DFT results

Calculations on L21 Co$_2$GaTa with WC yield a net magnetic moment of 0.50 μB/atom.

Calculations on CsLaSSe (space group R3m) with r2SCAN+SOC (remark: doubtful: it includes the strain energy of another functional's geometry) yield a formation energy of -2.15 eV/atom.

With Tersoff (force field), we obtain for ordered Ge$_{0.375}$Si$_{0.625}$ (space group R3m) (+0.8% uniaxial strain parallel to [0001]) a lowest optical phonon at the zone centre (negative if imaginary) of 79.59 cm⁻¹.

With GGA-PBEsol, we obtain for Sr4SnTe5 (space group I4/mmm) a lowest optical phonon at the zone centre (negative if imaginary) of -50.04 cm⁻¹.

With GGA-PBEsol, we obtain for AlCu$_2$ScSe$_4$ (space group I$\bar{4}$2m) a bulk modulus of 70 GPa.

With optB88-vdW, we obtain for C11b AlCr$_2$ (space group I4/mmm) (biaxially strained by +1.6% in the (110) plane) a volume of 12.8 Å³/atom.

Calculations on WC-type NNb (space group P$\bar{6}$m2) with HSE yield a lowest optical phonon at the zone centre (negative if imaginary) of 550.6 cm⁻¹.

With HSE, we obtain for Cd3Hg3Se2S4 (space group Cm) a calculated smallest direct gap of 1.013 eV.